Computed values

diamond cubic Si, Nb interstitial (Nb_i), charge +1, spin 1, about C3v symmetry, nucleus: Nb with 10 Si at 2.44 to 2.81 Å, part of the defect and with the most spin
functional: PBEsol on HSE06 geometries
remark: transition-metal guests' couplings missed their lab check; sensitive to the k-mesh; much of the isotropic part may be the PAW potential's error; the PAW potential put a test molecule's isotropic part far off; the orbital term is left out, and may be large
isotropic hyperfine parameter a(⁹³Nb): -20.9 MHz